First-principles data

- CaAu2In2 (I4/mmm), (100) surface, 4.3 Å film: r2SCAN+D3(BJ)-ATM electron work function 4.05 eV